DFT results

Within DFT-PBEsol, Ag diffusion along the Σ7 (321)[-111] symmetric tilt grain boundary in fcc Au (remark: the same calculation in r2SCAN missed its lab check; may depend on the cell's width) is found to have an energy barrier for Ag interstitial or interstitialcy migration along [-111] of 0.65 eV and an energy barrier for Ag interstitial or interstitialcy migration along [1-45] of 0.69 eV.

A surface N atom (bonded to 3 Si; 2.0 Å below the adsorbate-free surface's top heavy atom; N-Si 1.73 to 1.77 Å) beside reacted HfCl4 (split into Cl2Hf (on N and Si) and 2 × Cl (on Si)) on pristine β-Si3N4(10-10) (coverage 0.76 per nm²) was studied in r²SCAN on r²SCAN+rVV10 geometries (remark: other products may be lower), where its N Bader charge (ground state) equals -2.30 e and its atoms-in-molecules (AIM) charge on N with the core vacancy present and its charge counted equals -1.72 e.

Within rev-vdW-DF2, Mo(111) bearing a Cp adlayer (1.2 nm² cell) is found to have a work function for an areal density of 0.8 adsorbates per nm² of 4.02 eV, a Δq_Bader per adsorbate (mean, negative for electron gain) at 0.8 nm⁻² of -0.47 e, a work function for an areal density of 1.7 adsorbates per nm² of 3.80 eV, a Δq_Bader per adsorbate (mean, negative for electron gain) at 1.7 nm⁻² of -0.68 e, a work function for an areal density of 2.5 adsorbates per nm² of 3.63 eV and a Δq_Bader per adsorbate (mean, negative for electron gain) at 2.5 nm⁻² of -0.78 e.

Within DFT-r2SCAN, Pb segregated to a substitutional site at the Σ5 (210)[001] STGB in fcc Al (one Pb atom per 0.18 nm² of boundary, pulled along its normal at 0 K with the lateral lattice held, 32-site bicrystal 4.0 Å across at its narrowest with boundaries 15 Å apart) (remark: not checked against measurements) is found to have a relative change in ideal tensile strength, (σ_max − σ_max(clean GB))/σ_max(clean GB) of -51.6 %.

Within rev-vdW-DF2, MeSH adsorbed on bare W(110) (coverage 0.88 per nm², intact) (remark: the same calculation in r2SCAN+rVV10 missed its lab check; at best metastable, as a reacted form is lower in r2SCAN+rVV10) is found to have a ΔE_ads (negative means binding) of -1.66 eV.

Within HSE06 on r²SCAN geometries, an O atom (neighbours In at 2.06 Å (which has 6 O), In at 2.12 Å (5 O), In at 2.13 Å (6 O); 3.21 Å from the defect) at an O vacancy (charge +1; the missing O was bonded to 3 In and 1 Ga; nearest metals In at 1.7 Å, Ga at 2.0 Å, In at 2.5 Å, In at 2.5 Å and Zn at 3.3 Å) in reduced-density amorphous InGaZnO4 (ρ = 5.53 g cm⁻³) (remark: not checked against measurements; a learned potential made the glass; this form is never the stable one in HSE06) is found to have a ¹⁷O Fermi contact term of -38.8 MHz, a smallest-magnitude principal value of the ¹⁷O hyperfine tensor of -28.9 MHz, an intermediate-magnitude ¹⁷O A-tensor principal component of -29.1 MHz and a principal value of A(¹⁷O) with the largest magnitude of -58.3 MHz.

Within HSE06 ΔSCF on r²SCAN geometries, As on Si's site next to Mg on Si's site in alpha-quartz SiO2 in P3221 (charge -1, atom: O with 1 As at 1.62 Å and 1 Mg at 1.99 Å, 1.6 Å from the defect) (remark: such values missed their lab check) is found to have an O 1s binding energy shift with respect to the pristine bulk of -1.33 eV.

An O atom (bonded to 3 In and 1 Zn at 2.03 to 2.21 Å) in amorphous In-Zn oxide (In:Zn = 5:1) (defect-free, quenched sample 1) was studied in HSE06 on r²SCAN geometries (remark: such values missed their lab check; a learned potential made the glass; the sign means little, as η is near 1), where its nuclear quadrupole coupling constant C_Q of ¹⁷O equals 2.12 MHz.

A gain peak (mostly the symmetric C-H stretch of CH3 bonded to Si) in the infrared difference spectrum (after less before, reacting groups only, field normal to the surface, 20 cm-1 line width) of the step Si-H* + SiMe3(NMe2) → Si-SiMe3* + HNMe2 on H/Si(111) at 1 ML coverage (one H atop each surface Si) (1.2 nm² cell) was studied in r²SCAN+rVV10 (remark: the product may have lower forms), where its harmonic frequency equals 3010 cm^-1.

Within scalar-relativistic LDA, an isolated pair of neutral Be and Si atoms (lowest electronic state found, relative to the separate atoms) (remark: not checked against measurements) is found to have an interaction energy at a separation of 0.05 Å of 11510.1 eV, an interaction energy at a separation of 0.07 Å of 7360.3 eV, an interaction energy at a separation of 0.1 Å of 4391.4 eV, an interaction energy at a separation of 0.125 Å of 3088.0 eV, an interaction energy at a separation of 0.15 Å of 2277.2 eV and an interaction energy at a separation of 0.2 Å of 1377.5 eV.

The reaction O-[C3H9Si]* + HfCl4 → O-HfCl3* + [C3H9Si]Cl at a full inhibitor layer of (dimethylamino)trimethylsilane (bound by SiMe3(NMe2) + H* → SiC3H9* + C2H7N; 2.5 per nm²) on amorphous HfO2 with 6.7 OH per nm² (1.19 nm² cell) was studied in r²SCAN+rVV10 (remark: not checked against measurements; one patch of a glass that a learned potential made), where its ETS relative to the separated reactants equals -0.10 eV, its ΔE‡ (from the adsorbed state) equals 1.17 eV, its energy change of reaction from isolated reactants to adsorbed products equals -1.36 eV and its ΔE, separated reactants → separated products equals -1.01 eV.

the gas-phase reaction SiH3Br → SiHBr + H2 was studied in ωB97M-V//PBE0-D3(BJ) (remark: this method missed its lab check on main-group barriers), where its ΔH‡(298 K), single step equals 255.4 kJ/mol.

gaseous CH3CCl3 (name: 1,1,1-trichloroethane) was studied in CCSD(T)//ωB97X-D3(BJ) (remark: not checked against measurements), where its adiabatic ionization energy (AIE) with the cation as a loose complex of fragments equals 10.66 eV, its adiabatic electron affinity (AEA) with the anion as a loose complex of fragments equals 0.81 eV and its VDE of the anionic complex of weakly interacting fragments equals 3.95 eV.

Ru(CH3C(O)CHC(CH2)O)(acac) adsorbed on Ru(10-11) (acac: acetylacetonate) was studied in rev-vdW-DF2, where its shortest Ru_ads–Ru_surf distance equals 2.49 Å, its smallest bond length between C of the adsorbate and Ru of the surface equals 2.19 Å, its smallest bond length between O of the adsorbate and Ru of the surface equals 2.09 Å, its maximum C-C bond length within the adsorbate equals 1.52 Å, its max. Ru-O bond length (adsorbate) equals 2.09 Å and its max. C-O bond length (adsorbate) equals 1.40 Å.

H-for-S substitution in a freestanding 1T-phase ZrS2 monolayer was studied in DFT-HSE06, where its most stable charge state for EF at midgap equals 1 e, its highest thermodynamically stable charge state equals 1 e and its lowest stable charge state equals 0.00 e.

Within transition-state theory on CCSD(T)//PBE0-D3(BJ), the gas-phase reaction LaCp3 + H2O → LaCp2(OH) + CpH (remark: not checked against measurements; the saddle lies below the separated products; the barrier from the reactants' complex may be much higher) is found to have a log10 of the rate per molecule in s⁻¹ at a co-reactant partial pressure of 100 Pa and 200 °C of -1.1, a log10 of the rate per molecule in s⁻¹ at a co-reactant partial pressure of 100 Pa and 300 °C of -0.4 and a log10 of the rate per molecule in s⁻¹ at a co-reactant partial pressure of 100 Pa and 400 °C of 0.2.

(Zn, V)-codoped w-AlN with Zn on 8.33% and V on 4.17% of cation sites (stress-free, one quasi-random Al42Zn4V2N48 cell, single domain) was studied in DFT-PBEsol (remark: the same calculation in r2SCAN+rVV10 missed its lab check), where its piezoelectric coefficient d33 equals 6.2 pm/V, its piezoelectric coefficient d31 equals -2.6 pm/V, its piezoelectric coefficient d15 equals -3.1 pm/V and its thin-film piezoelectric coefficient d33,f along c, substrate-clamped equals 4.52 pm/V.

the gas-phase dissociative ionization e⁻ + Ir(OMe) → Ir⁺ + OCH3 + 2 e⁻ was studied in B2GP-PLYP-D3(BJ)//ωB97X-D3(BJ) (remark: not checked against measurements; a ground state's spin is unsure), where its thermochemical threshold Eth(0 K) equals 11.67 eV.

An N atom (bonded to 2 C and Zr, and to Ti of the surface; N-C 1.46 Å, N-Zr 2.20 Å, N-surface Ti 2.27 Å) of intact adsorbed ZrCp(NMe2)3 on clean TiN(100) (coverage 0.86 per nm²) was studied in RPBE ΔSCF on r²SCAN+rVV10 geometries (remark: not checked against measurements), where its N 1s core-electron binding energy shift ΔCEBE relative to N with 2 C and Zr as bonded neighbours in ZrCp(NMe2)3 vapour, after adding the work function of the surface without the adsorbate equals -1.00 eV.

an intermediate formed when TaI5 undergoes gas-phase ligand exchange with Al(CH3)3 to yield Ta(CH3)I4 and Al(CH3)2I (singlet, with both the old and the new bonds) was studied in ωB97X-D3(BJ), where its relative entropy at 298 K and 1 bar (vs. separated reactants) equals -193.8 J/(mol K), its d(Ta–H) of the additional bond between the reactants equals 2.27 Å, its Mayer bond index of the additional Ta–H bond joining the two reactants equals 0.14 and its Hirshfeld fragment charge (first reactant) equals 0.09 e.

Within r²SCAN+rVV10//rev-vdW-DF2, the TiSi(210) surface reaction SiH3Cl* → SiH2Cl* + H* (Si-terminated slab, cell edges b < c < a) (remark: not checked against measurements) is found to have a reaction energy at infinite separation of the adsorbed species of 0.03 eV.

L12 Pt3Sn in Pm-3m (r2SCAN structure) was studied in LAK (remark: the lattice has imaginary phonons at 295 K in one or more functionals), where its ⟨vF⟩ equals 3.64 ×10⁵ m/s.

Within HISS, the F dopant at the O site of amorphous In-Zn-O with cation ratio In:Zn = 1:3 (mean over sites, Fermi level at the conduction band minimum, against ½F2 and ½O2) (remark: a learned potential made the glass; not checked against measurements; some sites trap no further electrons) is found to have a formation energy of the defect in the +1 charge state of -0.77 eV.

Within DD-PBE0 on HSE06 geometries, the N-Zn pair (N_O–Zn_i) in ZnO (charge +2, spin 1/2, about C1 symmetry, nucleus: N with 5 Zn at 1.97 to 2.20 Å, part of the defect and with the most spin) is found to have a ¹⁴N Fermi contact hyperfine constant of 22.6 MHz, an axial part b of the ¹⁴N hyperfine interaction (A∥ = a_iso + 2b) of 33.1 MHz, an e²Qq/h (¹⁴N) of 4.82 MHz and a net spin within the atom's Voronoi cell of 0.721 electrons.